{"compound": "scission of surface-bound Mo(CO)6 into surface-bound Mo(CO)5 and CO on Mo(111)", "method": "optB88-vdW//rev-vdW-DF2", "remark": "the same calculation in rev-vdW-DF2 missed its lab check", "activation barrier from the adsorbed reactant [eV]": 0.06, "energy of the transition state relative to the gas-phase reactant [eV]": -4.06}
{"compound": "scission of surface-bound RuCl2(CO)2 into surface-bound RuCl2(CO) and CO on Ru(0001)", "method": "RPBE//rev-vdW-DF2", "activation barrier from the adsorbed reactant [eV]": 0.52}
{"compound": "the reaction chain-C6* → 2 CCC* on Rh(211)", "system": "chain-C6: a chain of bare carbon atoms", "method": "RPBE//rev-vdW-DF2", "activation barrier from the adsorbed reactant [eV]": 1.41}
{"compound": "H loss from C2H5* to give C2H4* and H* on the Al-terminated (001) facet of θ-CuAl2 already covered by 10.9 N adatoms per nm²", "system": "supercell area of 1.46 nm²", "method": "rev-vdW-DF2", "remark": "this method missed its lab check on clean surfaces' barriers; the surface itself rearranges; may include a further rebuilding of the surface", "activation barrier from the adsorbed reactant [eV]": 1.45, "reverse activation barrier from the separately adsorbed products [eV]": 0.43, "energy of the transition state less that on the clean surface, both relative to the gas [eV]": 0.46}
{"compound": "cyclo[CH(SiI3)CHCHCHCH](ads) → Cp(ads) + SiI3(ads) on the Si-terminated (111) surface of C54-TiSi2", "method": "RPBE//rev-vdW-DF2", "remark": "a lower path, on which other bonds change too, may exist; the reactant is unbound in this method, so this means little", "activation barrier from the adsorbed reactant [eV]": 0.86}
{"compound": "surface reaction CH3CHCH2* → CH3CCH2* + H* on the Al-terminated γ-TiAl(110) surface", "method": "rev-vdW-DF2", "remark": "this method missed its lab check", "activation barrier from the adsorbed reactant [eV]": 0.45, "energy of the transition state relative to the gas-phase reactant [eV]": 0.05}
{"compound": "the reaction CH2CHCH* → CHCHCH* + H* on Ni/Si-terminated NiSi(111)", "method": "optB88-vdW//rev-vdW-DF2", "remark": "the same calculation in rev-vdW-DF2 missed its lab check", "activation barrier from the adsorbed reactant [eV]": 0.87}
{"compound": "TiNBr* dissociation into TiBr* and N* on the N/Ti-terminated TiN(100) surface", "method": "optB88-vdW//rev-vdW-DF2", "remark": "the same calculation in rev-vdW-DF2 missed its lab check; the saddle has no imaginary mode on a rigid slab", "activation barrier from the adsorbed reactant [eV]": 3.19}